DFT results

Crystal, Space group, System, Functional, Remark, Result
WCo7, Pmm2, "+1.5% biaxial strain in the (100) plane, other dimensions held", GGA-PBE, doubtful, energy relative to the unstrained cell 7.632 meV/atom
MoTe₂ (molybdenum ditelluride), -, "2D form, in-plane strain: +2.4%, biaxial", GGA-PBE, -, "energy relative to the unstrained cell 12.11 meV/atom; mean in-plane stress, positive in tension 2.242 N/m"
GeIrNiSi, No. 26, under uniaxial strain of +2.4% in the [001] direction, r2SCAN meta-GGA, doubtful, energy relative to the unstrained cell 5.315 meV/atom
GeNiPdSi, No. 31, "(001)-plane biaxial strain: +4.5%, cell clamped out of plane", PET-OMAD-S (machine-learned potential), -, "energy relative to the unstrained cell 53.92 meV/atom; mean in-plane stress, positive in tension 12.38 GPa"
CuCo3, P-6m2, +2.25% shear strain between [1-100] and [0001], MACE-MPA-0 (machine-learned potential), -, energy relative to the unstrained cell 1.065 meV/atom; shear stress 1.346 GPa
AuBiNa₄S₄, No. 12, -3.6% axial strain along [010] at fixed cross-section, PET-MAD-S 1.6 (machine-learned potential), -, "energy relative to the unstrained cell 8.311 meV/atom; uniaxial stress, positive in tension -3.091 GPa"
Al₄GaP₂Sb₃, No. 160, -1.5% (10-10) biaxial strain, GGA-PBEsol, -, "energy relative to the unstrained cell 4.670 meV/atom; mean in-plane stress, positive in tension -1.960 GPa"
CoNi3Si4, Pm, +1.5% biaxial strain in the (010) plane, CHGNet 0.3.0 (machine-learned potential), doubtful: it relaxed to a cell whose proportions differ from the given one's by over 8%, "energy relative to the unstrained cell 1.400 meV/atom; mean in-plane stress, positive in tension 0.942 GPa"
c-sodium thiophosphate, -, +4.5% axial strain along [111] at fixed cross-section, GGA-PBEsol, -, "energy relative to the unstrained cell 2.517 meV/atom; uniaxial stress, positive in tension 1.151 GPa"
YAlN2, P3m1, -1.6% biaxial strain in the (0001) plane, GGA-PBEsol, -, "energy relative to the unstrained cell 4.209 meV/atom; mean in-plane stress, positive in tension -2.908 GPa"
KInTe2, I4/mcm, +1.5% biaxial strain in the (110) plane, PET-MAD-S 1.6 (machine-learned potential), -, "energy relative to the unstrained cell 2.271 meV/atom; mean in-plane stress, positive in tension 0.669 GPa"
ζ-FeZn₁₃, -, +1% (001) biaxial strain, MACE-MPA-0 (machine-learned potential), -, "energy relative to the unstrained cell 1.043 meV/atom; mean in-plane stress, positive in tension 1.131 GPa"